Computed values

DFT-LDA predicts that a 2D form of KOsOBr4 (#12) (2 layers) (remark: doubtful) has a N(E) within ~0.2 eV of EF of 1.043 states/eV per atom and a largest atomic spin magnetic moment of 0.000 μB. GGA-PBEsol gives RhCu2Al3 (#123) a N(E) within ~0.2 eV of EF of 0.352 states/eV per atom, a C11 of 159.7 GPa, a C12 of 162.7 GPa, a C13 of 128.8 GPa, a C33 of 216.8 GPa and a C44 of 100.9 GPa. GGA-PBEsol gives the (110) surface of YScRuAg (P4mm) (9.3 Å film) (remark: doubtful) a N(E) within ~0.2 eV of EF of 0.714 states/eV per atom. HSE gives WMo4Si3(101) surface (#140) (4.4 Å film) a N(E) within ~0.2 eV of EF of 0.520 states/eV per atom. r²SCAN predicts that the (010) surface of Y6As5Bi (C2/m) (6.2 Å film) has a N(E) within ~0.2 eV of EF of 0.366 states/eV per atom. r²SCAN gives NbMo (#129) a N(E) within ~0.2 eV of EF of 0.603 states/eV per atom. HSE gives the (010) surface of Mg3Ag2Ga9 (C2/m) (9.6 Å film) (remark: doubtful) a N(E) within ~0.2 eV of EF of 0.330 states/eV per atom. HISS gives Sc2C(10-11) surface (#166) (14.1 Å film) a N(E) within ~0.2 eV of EF of 0.565 states/eV per atom. optPBE-vdW gives SrZnGa2(001) surface (#63) (13.4 Å film) a N(E) within ~0.2 eV of EF of 0.470 states/eV per atom. HISS gives Ti4Fe(100) surface (#87) (3.5 Å film) a N(E) within ~0.2 eV of EF of 0.783 states/eV per atom. DFT-LDA gives the (10-11) surface of Ir2Ni3 (R-3m) (9.1 Å film) a N(E) within ~0.2 eV of EF of 1.878 states/eV per atom, a DOS spin polarization near EF of -21.44 % and a largest atomic spin magnetic moment of 0.574 μB. DFT-LDA gives NbVB (#139) a N(E) within ~0.2 eV of EF of 0.475 states/eV per atom. HSE gives the (001) surface of LaAuZn2 (Cmcm) (10.1 Å film) a N(E) within ~0.2 eV of EF of 0.582 states/eV per atom. r²SCAN gives Rh3Al (#139) a N(E) within ~0.2 eV of EF of 0.776 states/eV per atom and a Fermi velocity averaged over the Fermi surface of 2.292 10⁵ m/s. r2SCAN+rVV10 predicts that WCoPt2(100) surface (#139) (7.5 Å film) has a N(E) within ~0.2 eV of EF of 0.578 states/eV per atom, a DOS spin polarization near EF of -14.70 % and a largest atomic spin magnetic moment of 2.000 μB. GGA-PBEsol gives BaLaPd2P2(11-20) surface (#164) (8.4 Å film) (remark: doubtful) a N(E) within ~0.2 eV of EF of 0.671 states/eV per atom. GGA-PBEsol gives a film with its surfaces parallel to the (110) planes of Sc2PtSn (about 9 Å thick (on the ordered crystal's own axes), with Hf for the outermost Sc) a N(E) within ~0.2 eV of EF of 0.985 states/eV per atom. HSEsol predicts that ordered Ag3In0.5Al0.5 (#148) has a N(E) within ~0.2 eV of EF of 0.208 states/eV per atom. HSE gives a film with its surfaces parallel to the (001) planes of MgScPt (about 8 Å thick (on the ordered crystal's own axes)) a N(E) within ~0.2 eV of EF of 0.448 states/eV per atom. r²SCAN gives a film with its surfaces parallel to the (11-20) planes of PtFeO2 (about 8 Å thick (on the ordered crystal's own axes), with Ni for the outermost Fe) (remark: doubtful: the cells may be in different spin or electronic states, so their differences needn't come from the stated change) a N(E) within ~0.2 eV of EF of 0.544 states/eV per atom and a DOS spin polarization near EF of 17.87 %. optB88-vdW predicts that Au3In2Bi2(001) surface (#12) (5.7 Å film) has a N(E) within ~0.2 eV of EF of 0.338 states/eV per atom. r2SCAN+rVV10 gives a 2D form of HfNb2Te6 (#12) (2 layers) a N(E) within ~0.2 eV of EF of 0.606 states/eV per atom. HSE predicts that a film with its surfaces parallel to the (110) planes of Fe2Ge (about 11 Å thick) has a N(E) within ~0.2 eV of EF of 0.351 states/eV per atom, a DOS spin polarization near EF of -17.12 % and a largest atomic spin magnetic moment of 3.093 μB. GGA-PBEsol predicts that Pt3SeTe5(10-10) surface (#157) (18.1 Å film) has a N(E) within ~0.2 eV of EF of 0.374 states/eV per atom. r2SCAN+rVV10 gives the (010) surface of Ni3Sb2As2 (P21/c) (15.9 Å film) a N(E) within ~0.2 eV of EF of 0.523 states/eV per atom. HSE predicts that the (100) surface of LaNiRuGe2 (I-4m2) (6.1 Å film) has a N(E) within ~0.2 eV of EF of 0.340 states/eV per atom. BEEF-vdW gives Pd2Cu7(11-20) surface (#162) (4.5 Å film) (remark: doubtful) a N(E) within ~0.2 eV of EF of 0.286 states/eV per atom. DFT-LDA gives Ti2IrSi2(100) surface (#127) (9.1 Å film) a N(E) within ~0.2 eV of EF of 0.543 states/eV per atom. HSE predicts that YAgSn(10-10) surface (#186) (8.1 Å film) has a N(E) within ~0.2 eV of EF of 0.281 states/eV per atom. HSE predicts that CaPb(110) surface (#123) (12.6 Å film) (remark: doubtful) has a N(E) within ~0.2 eV of EF of 0.524 states/eV per atom. HSE03+SOC gives the (110) surface of MgPd2Sb (Fm-3m) (9.1 Å film) (remark: doubtful) a N(E) within ~0.2 eV of EF of 0.276 states/eV per atom. HSE predicts that MgScNiCu(110) surface (#216) (4.4 Å film) has a N(E) within ~0.2 eV of EF of 0.635 states/eV per atom.